DFT results

With rev-vdW-DF2, we obtain for the band of the C-H stretch of CH3 bonded to N (2 modes per cell) at the reacting site after the step O-HfCl3* + Me2NNH2 → O-HfCl2(NHNMe2)* + HCl (earlier: HfCl4 binds at O-H and loses Cl as HCl) on alpha-cristobalite SiO₂ (101) surface carrying 4.9 × 10¹⁴ single silanols/cm² (1.6 nm² cell) (remark: not checked against measurements; the product may have lower forms) an infrared intensity (per cell, field normal to the surface) of 2.1 km/mol.